α-quartz SiO2 (P3221), C on Si's site next to F on O's site, charge +1, C1 symmetry, atom: the defect's C, with 3 O as neighbours / r2SCAN / single-atom (Einstein) wavenumber (stiffest axis, with all other atoms held) 1314 cm-1 / single-atom (Einstein) wavenumber (middle axis, with all other atoms held) 1284 cm-1 / single-atom (Einstein) wavenumber (softest axis, with all other atoms held) 679 cm-1
reduced-density amorphous InGaZnO$_4$ (ρ = 5.53 g cm⁻³), Ga atom (bonded to 4 O at 1.83 to 1.89 Å), melt-quench model no. 2, without defects / r2SCAN with semicore states (remark: such values missed their lab check; a learned potential made the glass) / quadrupole coupling C_Q of ⁷¹Ga -17.4 MHz
tetragonal BaTiO3 (P4mm), C on Ti's site, with the pure elements as reservoirs / HSE06 (remark: the perfect host is probably unstable at 0 K; a hybrid suits this metal reservoir poorly; not checked against measurements) / formation energy with Fermi level in mid gap 6.46 eV / most stable charge with Fermi level in mid gap 0.00 e / formation energy with Fermi level at valence band top (charge 0) 6.46 eV
Si(001)-(2×1) with SB steps having rebonded edges and H passivation away from the reaction site, reaction GeCl2(g) → GeCl2* (addition to dangling bonds; the Ge atom bridges the two sites) at the two atoms of the upper terrace's last dimer (bare Si and bare Si), 4.73 nm² surface cell / HSE06-D3(BJ)//r2SCAN+rVV10 with a ωB97M-V cluster correction (remark: r2SCAN+rVV10 missed its lab check on barriers; a lower path may exist) / activation barrier (from the adsorbed state) 0.35 eV / transition-state energy (relative to the separated reactants) -1.02 eV / reverse barrier 0.69 eV
an isolated pair of neutral Kr and Mo atoms, lowest electronic state found, spin-unrestricted / scalar-relativistic r2SCAN / expectation value of S² (0.7 Å apart) 2.01 / expectation value of S² (0.8 Å apart) 2.01 / expectation value of S² (0.9 Å apart) 2.01 / expectation value of S² (1 Å apart) 2.04 / expectation value of S² (1.1 Å apart) 2.01 / expectation value of S² (1.2 Å apart) 0.00
clean α-Al$_2$O$_3$(0001) surface, reaction SiMe3Cl → SiMe3* + Cl* (dissociative adsorption), 1.37 nm² surface cell / rev-vdW-DF2//r2SCAN+rVV10 (remark: not checked against measurements) / adsorption energy before reaction (negative if bound) -1.00 eV / reaction energy (from the separated reactants to the product) -1.56 eV / reaction energy (from the separated reactants to the product, at the best site found) -1.85 eV
C + Zr system (two neutral atoms in free space), collision treated classically, repulsive wall only, lowest state found, as a function of relative translational energy / scalar-relativistic r2SCAN (remark: not checked against measurements) / momentum-transfer cross section (at 100 eV) 2.45 Å² / momentum-transfer cross section (at 300 eV) 1.45 Å² / momentum-transfer cross section (at 1000 eV) 0.668 Å² / momentum-transfer cross section (at 3000 eV) 0.289 Å²
the gas-phase dissociation As(vinyl)3 → As(vinyl)2 + C2H3 / B2GP-PLYP-D3(BJ)//ωB97X-D3(BJ) (remark: not checked against measurements) / bond dissociation energy at 0 K 2.90 eV
Σ3 (112)[1-10] symmetric tilt grain boundary of CsCl-structured RuAl with substitutional Ti on Ru sites, boundary loaded with 2.29 solute atoms per nm² / r2SCAN (remark: the solute changed the boundary's structure) / shortest Ti-Ru distance 2.38 Å / shortest Ti-Al distance 2.64 Å / Bader charge of the Ti solute 1.29 e / expansion normal to the boundary, relative to the clean one 0.03 Å
gas-phase abstraction Pt(CH3)2(cod) + CH3 → Pt(CH2)(CH3)(cod) + CH4, cod: 1,5-cyclooctadiene / PW6B95-D3(BJ)//ωB97X-D3(BJ) (remark: the same calculation in ωB97M-V missed its lab check on transition metals' reaction enthalpies) / reaction enthalpy at 298 K -38.5 kJ/mol
gas-phase reaction Ag(Me-amd) → Ag + Me-amd, Me-amd: N,N'-dimethylacetamidinato / a collision-limit estimate on ωB97M(2)//PBE0-D3(BJ) (remark: not checked against measurements) / log10 of an upper bound on the high-pressure rate constant in s⁻¹ (200 °C) -5.5 / log10 of an upper bound on the high-pressure rate constant in s⁻¹ (300 °C) -1.7 / log10 of an upper bound on the high-pressure rate constant in s⁻¹ (400 °C) 0.9
HfCuSi (Pnma, No. 62), r2SCAN-relaxed structure, b < a < c / r2SCAN / mean Fermi velocity 4.20 ×10⁵ m/s
otherwise H-covered Si(001)-2×1, reaction SbH3(g) → SbH2* + H* (dissociative adsorption) at the two atoms of one dimer (bare Ge and bare Ge), 2.36 nm² cell / transition-state theory on HSE06-D3(BJ)//r2SCAN+rVV10 with a ωB97M-V cluster correction (remark: r2SCAN+rVV10 missed its lab check on barriers) / log10 of the rate constant of crossing the barrier in s⁻¹ (from the adsorbed state, 800 °C) 8.8 / log10 of the rate constant of crossing the barrier in s⁻¹ (from the adsorbed state, 1000 °C) 9.3
GaN(0001) with adsorbed H, reaction GeH4(g) + H* → GeH3* + H2(g) (exchange with a surface group; the molecule's H atom bonds to the surface group's H atom, and the rest of the molecule stays on the surface) at a surface Ga atom, θ_H = 0.75 ML, cell area 1.05 nm² / rev-vdW-DF2//r2SCAN+rVV10 (remark: not checked against measurements) / adsorption energy before reaction (negative if bound) -0.57 eV / reaction energy (from the separated reactants to the separated products) -0.45 eV / reaction energy (from the separated reactants to the adsorbed products, before desorption) -0.63 eV / desorption energy of the gaseous product 0.17 eV
interstitial P atom in the subsurface layers of the Ni/Si-terminated NiSi(111) slab, axes b < a < c, 1.3 P atoms/nm², most stable site up to 2.15 Å deep / BEEF-vdW on rescaled rev-vdW-DF2 geometries (remark: the same calculation in rev-vdW-DF2 missed its lab check on pure metals; metastable, as a structure with a displaced host atom lies over 1 eV lower) / absorption energy (P taken from gaseous PH3 minus 3/2 H2, negative if exothermic) 2.02 eV / energy relative to P on the surface 3.23 eV
gaseous Se(NCO)2⁻, doublet, anion of: bis(isocyanato)selenium / ωB97X-D3(BJ) / zero-point energy 0.667 eV / lowest harmonic wavenumber 30 cm-1 / highest harmonic wavenumber 2299 cm-1